Q: What does DFT (r2SCAN) give for La3RuN (Pnma)?
A: The cell volume per atom is 23.8 Å³ per atom.

Task: estimate the derived from a calculation of effective masses (r2SCAN on HSE06+D3's structure, without spin-orbit coupling) result for tungsten dioxydibromide (Cc).
Answer: electron effective mass averaged in the layer plane from r2SCAN 0.49 mₑ

Q: What does DFT (r2SCAN) give for DyGa3 (Pm-3m)?
A: The ΔH_f is -0.55 eV/atom.

Task: estimate the DFT (r2SCAN) result for YNi2GeP (I4mm).
Answer: ΔH_f -0.92 eV/atom

Q: What does hybrid DFT (HSE06) give for BaCuSbSe3 (Cc)?
A: The cell volume per atom is 26.6 Å³ per atom.

Task: estimate the r2SCAN+rVV10, from the optical spectrum result for Sc2SCl2 (P-3m1).
Answer: plasma frequency of the Drude term 3.40 eV

Q: What does DFT (r2SCAN) give for NaPb4CuTe5 (I-4)?
A: The electron effective mass is 0.30 mₑ.

Task: estimate the r2SCAN+rVV10 result for NaLi4AuO4 (C2/m).
Answer: calculated density 4.84 g/cm³, energy relative to the most stable decomposition products 4 meV per atom and cohesive energy 3.88 eV/atom

Task: estimate the DFT (r2SCAN) result for Ba3Cu2(CN2)N2 (P-4m2).
Answer: cell volume per atom 18.6 Å³ per atom

Q: What does r2SCAN+rVV10 give for SrPtSb (I41md)?
A: The ΔH_f is -1.06 eV/atom.

Q: What does r2SCAN+rVV10 give for La4Sn3Sb8 (Amm2)?
A: The cell volume per atom is 30.0 Å³ per atom.

Q: What does the Bethe-Salpeter equation (on r2SCAN's bands) give for indium oxychloride (Pmmn) (gap: G0W0)?
A: The BSE binding energy of the lowest singlet exciton is 0.462 eV, the energy of the first bright exciton relative to the lowest singlet exciton is 0.000 meV, the E(first non-dark singlet) − E(S_1) is 0.000 meV, the total oscillator strength of the first bright excitonic transition is 0.23 per nm³, the f_osc (first bright exciton, optimal polarization) is 0.7 per nm³ and the exciton singlet–triplet splitting is 75.9 meV.